Simulation summary

cubic Mg<sub>2</sub>Ge, hafnium replacing magnesium, 1/16 substitution | SCAN (remark: doubtful: the moment doesn't fit the electron count, so bands are partly filled on this k-mesh) | net spin moment of the cell: 1.736 μB | largest spin moment on one atom: 0.545 μB
Ag5InF8 [I-4], neutral Ag vacancy (4-fold site), 28-atom cell | r2SCAN+SOC (remark: doubtful) | net spin moment of the cell: 0.033 μB | largest spin moment on one atom: 0.014 μB
MgV<sub>2</sub>O<sub>2</sub>F<sub>8</sub>, neutral vacant vanadium site in a sheet, 26-atom supercell | r2SCAN meta-GGA | net spin moment of the cell: 1 μB | largest spin moment on one atom: 0.499 μB
rhombohedral InCrO<sub>2</sub> [No. 166], nickel replacing chromium, 1/7 substitution | r2SCAN+rVV10 (remark: doubtful: the moment doesn't fit the electron count, so bands are partly filled on this k-mesh) | net spin moment of the cell: 19.32 μB | largest spin moment on one atom: 2.519 μB
monoclinic Cd<sub>3</sub>Zn<sub>2</sub>S<sub>3</sub>Te<sub>2</sub> [No. 8], gallium replacing cadmium (site 3 of 3), 1/9 substitution | vdW-DF (remark: doubtful: the moment doesn't fit the electron count, so bands are partly filled on this k-mesh) | net spin moment of the cell: 0.778 μB | largest spin moment on one atom: 0.192 μB
wolframite-type ScNbO<sub>4</sub> [No. 13], ruthenium replacing scandium, 1/4 substitution | SOGGA | net spin moment of the cell: 0.999 μB | largest spin moment on one atom: 0.772 μB
tetragonal Ag<sub>6</sub>SiSO<sub>8</sub> [No. 141], niobium replacing silver (5-fold site), 1/12 substitution | DFT (PBEsol) (remark: doubtful) | net spin moment of the cell: 0.327 μB | largest spin moment on one atom: 0.177 μB
tetragonal CoAl<sub>2</sub>S<sub>4</sub> [No. 141], mercury replacing aluminum, 1/8 substitution | r2SCAN meta-GGA (remark: not the ground state; doubtful: the moment doesn't fit the electron count, so bands are partly filled on this k-mesh) | net spin moment of the cell: 11.34 μB | largest spin moment on one atom: 2.402 μB
triclinic Na<sub>4</sub>CoO<sub>4</sub> [No. 2], neutral vacant oxygen site (site 3 of 4), 36-atom supercell | N12 (remark: not the ground state; doubtful: the moment doesn't fit the electron count, so bands are partly filled on this k-mesh) | net spin moment of the cell: 15.51 μB | largest spin moment on one atom: 2.793 μB
triclinic Bi<sub>2</sub>Te<sub>2</sub>S [No. 2], neutral tellurium antisite on the bismuth site (6-fold site), 30-atom supercell | DFT (PBEsol) (remark: doubtful) | net spin moment of the cell: 0.188 μB | largest spin moment on one atom: 0.031 μB
triclinic Sc<sub>2</sub>Te<sub>3</sub> [No. 2], neutral vacant tellurium site (5-fold site), 30-atom supercell | r2SCAN+D3(BJ) (remark: doubtful: the moment doesn't fit the electron count, so bands are partly filled on this k-mesh) | net spin moment of the cell: 1.167 μB | largest spin moment on one atom: 0.151 μB
monoclinic KGdPdO<sub>3</sub> [No. 12], neutral vacant gadolinium site, 36-atom supercell | DFT (PBEsol) (remark: doubtful: the run may have ended in a false, metastable or unconverged electronic or spin state) | net spin moment of the cell: 34.99 μB
defect chalcopyrite HgAl<sub>2</sub>S<sub>4</sub>, zinc replacing aluminum (site 2 of 2), 1/16 substitution | DFT (PBEsol) | net spin moment of the cell: 0.971 μB | largest spin moment on one atom: 0.082 μB
trigonal GaAl<sub>5</sub>P<sub>2</sub>As<sub>4</sub> [No. 156], neutral vacant aluminum site (site 4 of 5), 48-atom supercell | PBEsol+SOC (remark: doubtful: the moment doesn't fit the electron count, so bands are partly filled on this k-mesh) | net spin moment of the cell: 1.199 μB | largest spin moment on one atom: 0.217 μB | largest orbital moment on one atom, in size: 0.001 μB
triclinic MgCd<sub>2</sub>ZnO<sub>4</sub> [No. 1], neutral vacant zinc site, 32-atom supercell | vdW-DF2 | net spin moment of the cell: 1.974 μB | largest spin moment on one atom: 0.260 μB
rhombohedral KLa<sub>2</sub>TaO<sub>6</sub> [No. 146], molybdenum replacing tantalum, 1/4 substitution | TASK | net spin moment of the cell: 1 μB | largest spin moment on one atom: 0.829 μB
1T-NbSe<sub>2</sub> [No. 164], vanadium replacing niobium, 1/9 substitution | optB88-vdW (remark: doubtful) | net spin moment of the cell: 2.117 μB
Ba3Zr2TiO9 [P-3m1], Gd substituting for Ba (site 2 of 2), 1 in 9 | r2SCAN meta-GGA (remark: doubtful) | net spin moment of the cell: 6.221 μB | largest spin moment on one atom: 6.918 μB
orthorhombic AgAlO<sub>2</sub> [No. 33], cobalt replacing silver, 1/8 substitution | r2SCAN meta-GGA (remark: doubtful: the moment doesn't fit the electron count, so bands are partly filled on this k-mesh) | net spin moment of the cell: 2.962 μB | largest spin moment on one atom: 2.549 μB
tetragonal InPO<sub>4</sub> [No. 141], titanium replacing indium, 1/8 substitution | DFT (PBEsol) | net spin moment of the cell: 0.982 μB | largest spin moment on one atom: 0.800 μB
AgAlTe2 [I-42d], Y substituting for Ag, 1 in 10 | DFT (PBEsol) (remark: doubtful) | net spin moment of the cell: 1.282 μB | largest spin moment on one atom: 0.320 μB
KReBr6 [R-3], Ru substituting for Re, 1 in 4 | HSE06 hybrid DFT (remark: doubtful) | net spin moment of the cell: 3 μB | largest spin moment on one atom: 2.131 μB
monoclinic Mg<sub>2</sub>CdZnTe<sub>4</sub> [No. 8], antimony replacing tellurium (next to 2 Cd, 1 Mg and 1 Zn), 1/16 substitution | DD-RSH-CAM (remark: doubtful) | net spin moment of the cell: 0.500 μB | largest spin moment on one atom: 0.213 μB
orthorhombic ZnSiPAs [No. 24], germanium replacing arsenic, 1/8 substitution | HSE06 hybrid DFT (remark: doubtful) | net spin moment of the cell: 1 μB